lone Rh adatom on an Au-doped Rh(111) surface (1/4 of top-layer sites substituted) by DFT-PBEsol (remark: functionals disagree on its spin; the added element's arrangement is assumed) → d_TS(ad–Rh), shortest, lowest-barrier hop 2.32 Å, adatom z coordinate at the saddle point of the easiest hop, with the clean surface's topmost atom at z = 0 1.76 Å, Bader charge at the saddle point of the lowest-barrier hop 0.08 e, size of the adatom's Hirshfeld spin moment at the activated state of the easiest hop 0.53 Bohr magnetons